{"formula": "gas-phase SiH₃⁺ formation via e⁻ + Si₃H₈ → Si₂H₅ + SiH₃⁺ + 2e⁻", "xc": "ωB97M-V//ωB97X-D3(BJ)", "remark": "not checked against measurements", "thermochemical threshold energy at 0 K [eV]": 11.20}
{"formula": "gas-phase ion-pair formation e⁻ + GeHMeCl2 → GeHCl2⁻ + CH3⁺ + e⁻", "xc": "B2GP-PLYP-D3(BJ)//ωB97X-D3(BJ)", "remark": "not checked against measurements", "thermochemical threshold energy at 0 K [eV]": 10.16}
{"formula": "gas-phase ion-pair formation e⁻ + Ru(allyl)I → Ru(allyl)⁺ + I⁻ + e⁻", "xc": "r²SCAN-D4//ωB97X-D3(BJ)", "remark": "not checked against measurements", "thermochemical threshold energy at 0 K [eV]": 6.72}
{"formula": "the gas-phase dissociative electron attachment e⁻ + CHFBr2 → CHBr2 + F⁻", "xc": "ωB97M-V//ωB97X-D3(BJ)", "remark": "not checked against measurements", "thermochemical threshold energy at 0 K [eV]": 1.30}
{"formula": "the gas-phase dissociative electron attachment e⁻ + GeH2(NHMe2) → GeH2⁻ + HNMe2", "xc": "B2GP-PLYP-D3(BJ)//ωB97X-D3(BJ)", "remark": "not checked against measurements", "thermochemical threshold energy at 0 K [eV]": 0.22}
{"formula": "the gas-phase dissociative electron attachment e⁻ + FNO2 → FNO⁻ (much stretched) + O", "xc": "r²SCAN-D4//ωB97X-D3(BJ)", "remark": "not checked against measurements", "thermochemical threshold energy at 0 K [eV]": 1.94}
{"formula": "gas-phase DEA channel Ti(SH)₃ + e⁻ → Ti(SH)₂ + SH⁻", "xc": "r²SCAN-D4//ωB97X-D3(BJ)", "remark": "not checked against measurements", "thermochemical threshold energy at 0 K [eV]": 1.30}
{"formula": "gas-phase dissociative ionization e⁻ + Ru(CO)(CNMe) → Ru(CO) + CNMe⁺ + 2 e⁻", "case": "CNMe: methyl isocyanide", "xc": "PBE0-D3(BJ)//ωB97X-D3(BJ)", "remark": "not checked against measurements; a ground state's spin is unsure", "thermochemical threshold energy at 0 K [eV]": 13.03}